First-principles data

Calculations on the etch step (*O)(*Si)(*SiH)SiH + F2(g) → (*O)(*SiH)SiHF + *SiF (F2 breaking the Si-Si back bond; O inserted in one of its back bonds) on Si(100)-(2×1), with one H on each dimer atom (1.18 nm² cell) with r2SCAN+rVV10 (remark: its k-points omit Γ, so the gap may be too wide) yield an E_HOMO − E_vac of the slab before reaction of -5.34 eV, a slab LUMO energy vs. vacuum before the reaction step of -3.49 eV, a vacuum-aligned highest occupied level of the product slab, free of gaseous products of -5.47 eV and a lowest unoccupied energy level of the slab relative to vacuum after the reaction step and removal of any gaseous product of -3.62 eV.
Calculations on the reaction O-H* + BMe3 → O-BMe2* + CH4 (first ligand exchange) on hydroxylated α-cristobalite SiO2(101) (single silanols, 4.9 OH/nm²) (cell area 1.63 nm²) with r2SCAN+rVV10 yield an E_HOMO − E_vac of the slab before the reaction step of -8.31 eV, an energy of the slab's lowest unoccupied state relative to the vacuum level before reaction of -1.59 eV and a change in outward dipole moment per cell from the initial surface to the transition state of 0.14 e Å.
With r2SCAN+rVV10, we obtain for an inhibitor layer of trichloro(propyl)silane (bound by Si(nPr)Cl3 + H* → SiC3H7Cl2* + HCl) on amorphous Si3N4 with 4.3 NH2 and 4.3 NH per nm² (1.16 nm² cell, 0.9 molecules per nm²) (remark: one patch of a glass that a learned potential made; sensitive to the site; the slab has a lower form) a highest occupied level of the slab relative to vacuum of -4.95 eV and a slab CBM vs. vacuum of -1.03 eV.
With r2SCAN+rVV10, we obtain for Si0.5Ge0.5(100)-(2×1), with one H on each dimer atom (1.22 nm² cell) (remark: one random arrangement of the alloy) a highest occupied level of the slab relative to vacuum of -5.06 eV and a slab CBM vs. vacuum of -3.38 eV.